DFT-PBEsol gives BaScCuSe3 (Cmcm, #63) (ε_[100] = -1.5%, uniaxial) an average volume per atom of 23.1 Å³ per atom.
DFT-HSE06 predicts that AgTeS2 (Pmn21, #31) ((010) plane strained biaxially by +2%) has an average volume per atom of 25.8 Å³ per atom.
DFT-r2SCAN predicts that HgZn4Te5 (R3m) (-1% uniaxial strain along [0001]) has an average volume per atom of 29.7 Å³ per atom.
rMS-RPBEl predicts that Ce2ZnNiN (P4/mmm, #123) has an average volume per atom of 18.3 Å³ per atom.